DFT results

[one-shot HSE06 on r²SCAN+rVV10 orbitals and geometries] free-standing (101) slab of tetragonal (P42/nmc) HfO2 with 3 cation layers, indexed in a 3.6 × 3.6 × 5.2 Å basis, double-sided H2O adsorption, 4 per side per 45 Å² cell (remark: not checked against measurements; it may have no barrier to the lower form; sensitive to the arrangement of H; only metastable; the k-mesh can miss a band edge): mean electron affinity χ of the two faces, referenced to the bulk conduction band minimum = 0.11 eV
[one-shot HSE06 on r²SCAN+rVV10 orbitals and geometries] isolated slab with 4 metal-atom layers built from bulk ferroelectric Pca21 Hf0.5Zr0.5O2 in the (010) orientation, polar axis c, Hf and Zr in alternate planes, in-plane lattice relaxed, with areas as cut, bare (remark: not checked against measurements; the k-mesh can miss a band edge): mean electron affinity χ of the two faces, referenced to the bulk conduction band minimum = 2.83 eV
[r²SCAN+rVV10] free-standing (100) slab of nonpolar orthorhombic (Pbcn) ZrO2 with 5 cation layers, indices in the a, b, c = 5.0, 5.6, 5.2 Å setting, adsorbate-free (remark: not checked against measurements; the Pbcn crystal isn't quite a minimum; it may have no barrier to the lower form; only metastable; the k-mesh can miss a band edge): mean electron affinity χ of the two faces, referenced to the bulk conduction band minimum = 2.81 eV